Calculated properties

PBEsol ΔSCF on r2SCAN geometries run on h-BN, H interstitial defect (Hᵢ), at the measured lattice, charge +1, atom: B with 3 N at 1.42 to 1.53 Å, 2.0 Å from the defect (remark: such values missed their lab check, which had only other elements) finished: core-level B 1s binding-energy shift (relative to the perfect crystal) = 1.63 eV
HSE06 ΔSCF on r2SCAN+rVV10 geometries run on α-cristobalite SiO₂ (101) with silanol number αOH = 4.9 nm⁻² (single silanols), B atom (bonded to 3 H, and to O of the surface) of intact adsorbed BH3, θ = 0.61 nm⁻² (remark: not checked against measurements) finished: core-level B 1s binding-energy shift (relative to B bonded to 3 H in gaseous BH3) = -2.92 eV